Simulation summary

Q: What does r²SCAN give for FeNbN2 (P63/mmc)?
A: The density ρ is 7.32 g/cm^3, the E_coh per atom is 5.86 eV per atom and the Fermi-level density of states is 0.141 per eV per atom.

Q: What does r²SCAN give for orthorhombic K₂TeSe₂ (No. 36)?
A: The density ρ is 3.72 g/cm^3, the E_hull (compound itself excluded from the hull) is -35 meV/atom and the E_coh per atom is 2.78 eV per atom.